MnNb₃S₆(0001) in P6₃22 | RPBE | adsorption energy of whole CO2 in RPBE -0.20 eV